Calculated properties

With GGA-PBE, we obtain for the (111) surface of diamond-cubic Ge (Fd-3m) (13.3 Å film, hydrogen-capped) a VBM depth below vacuum of 4.47 eV.
With PBE0@PBE, we obtain for the (100) facet of monoclinic Al<sub>4</sub>N<sub>3</sub>F<sub>3</sub> (C2, no. 5) (12.2 Å film) a VBM depth below vacuum of 6.11 eV.
Calculations on a nanosheet of rhombohedral MoSeTe (R3m, no. 160) (1 layer) with DFT-LDA (remark: doubtful) yield a VBM depth below vacuum of 5.61 eV.
Calculations on the (100) facet of tetragonal In<sub>3</sub>AsSb<sub>2</sub> (I-4m2, no. 119) (9.0 Å film) with GGA-PBEsol yield a VBM depth below vacuum of 4.61 eV.
With r2SCAN+D3(BJ), we obtain for a sheet of Sb2SSeTe (Pm) (3 layers) (remark: doubtful) a VBM depth below vacuum of 4.55 eV.
With LAK, we obtain for the (110) facet of cubic gallium(III) nitride (9.7 Å film) a VBM depth below vacuum of 6.03 eV. In experiments on GaN (P63mc), the ionisation energy is 7.5 eV (p-type; sum of electron affinity and band gap).
With HSE06@PBE, we obtain for a nanosheet of rhombohedral Sn<sub>3</sub>S<sub>5</sub>Se (R3, no. 146) (1 layer) (remark: doubtful) a VBM depth below vacuum of 7.17 eV.
With GGA-PBEsol, we obtain for the (11-20) surface of Li3LaCSe (P3m1) (8.1 Å film) a VBM depth below vacuum of 3.28 eV.